First-principles data

| formula | space group | system | theory | result |
|---|---|---|---|---|
| Sc₅Pt₂Sb | I4/mcm | - | DFT (PBEsol) | density 7.45 g/cm³; energy above competing phases 27 meV/atom; states at Fermi level 0.73 per eV per atom |
| MgTi3N4 | Cmmm | (010) surface | DFT (r2SCAN) | surface energy 1.4 J/m2 |
| Ca3Si4 | Immm | - | DFT (r2SCAN) | volume 22 Å³/atom |
| Ca2Pd3Au4 | Fmmm | (001) surface | the study of adsorption in the RPA (on RPBE's orbitals and structures) | energy of CO on one atom less that at its best other site, in the RPA -0.30 eV |
| Sc₃HgS | Pnma | - | r2SCAN+rVV10 | volume 21 Å³/atom |
| Ag₂ZnSiO₄ | Pc | (010) face | DFT (r2SCAN) | ionization energy 5.7 eV |
| MnFe4B2P | I4/mcm | - | DFT (r2SCAN) | energy of the cheapest swap of two unlike atoms -0.15 eV |
| Lu31GaO32(O2)16 | Cm | - | DFT (r2SCAN) | formation energy -3.1 eV/atom |